{"formula": "BaNiS2", "sg": "P4/nmm", "xc": "HSE06", "computed minimum direct energy gap [eV]": 0.71}
{"formula": "TlCu2O4", "sg": "C2/c", "xc": "r2SCAN", "ρ [g/cm³]": 8.58, "signed distance to the hull of all other phases (positive above) [meV atom⁻¹]": -22, "atomization energy per atom [eV/atom]": 3.78}
{"formula": "CaLaIr4 intermetallic", "sg": "F-43m", "case": "non-spin-polarized", "xc": "r2SCAN", "bulk modulus B [GPa]": 183}
{"formula": "BaCaSi2O6", "sg": "C2/c", "xc": "HSE06", "computed E_gap [eV]": 6.67}
{"formula": "Tl2Hg3Ge2Se8", "sg": "P222", "xc": "HSE06", "computed minimum direct energy gap [eV]": 1.85}
{"formula": "Ni2PdO4", "sg": "P4/mmm", "xc": "r2SCAN+U", "maximum atomic magnetic moment μ_max [μ_B]": 1.72, "saturation magnetisation μ_0M_s [T]": 0.00, "magnitude of the spin polarisation P at the Fermi energy [%]": 0.0, "ferromagnetic stabilization energy relative to the lowest competing magnetic order [meV per magnetic atom]": -24}
{"formula": "CuFe(CO3)2", "sg": "R-3", "xc": "r2SCAN", "average volume per atom [Å³/atom]": 9.4}
{"formula": "K2Mn3S4", "sg": "Ibam", "xc": "r2SCAN", "magnetization M [μ_B/atom]": 0.00}
{"formula": "Sr2CuPtO6 (strontium copper platinum oxide)", "sg": "I4/m", "xc": "r2SCAN", "enthalpy of formation [eV/atom]": -1.63}
{"formula": "Hf2Ir5Pd", "sg": "P4/mmm", "xc": "r2SCAN", "magnetization M [μ_B/atom]": 0.00}
{"formula": "LaLuMgHfO6", "sg": "P2_1", "xc": "r2SCAN", "magnetization M [μ_B/atom]": 0.00}
{"formula": "CsSr2BrCl4", "sg": "I4/mcm", "xc": "r2SCAN+rVV10", "magnetization M [μ_B/atom]": 0.00}
{"formula": "Lu3MnC4", "sg": "Immm", "xc": "r2SCAN", "magnetization M [μ_B/atom]": 0.00}
{"formula": "Ba2MnIrO6", "sg": "Fm-3m", "xc": "r2SCAN+U", "computed E_gap [eV]": 0.14}
{"formula": "Mg2Cd2SeS3", "sg": "Pmc2_1", "xc": "r2SCAN+rVV10", "magnetization M [μ_B/atom]": 0.00}
{"formula": "BTO", "sg": "Amm2", "xc": "r2SCAN", "enthalpy of formation [eV/atom]": -3.41, "measured": "BaTiO3 (P4mm): formation enthalpy -1659.8 kJ/mol (298 K)"}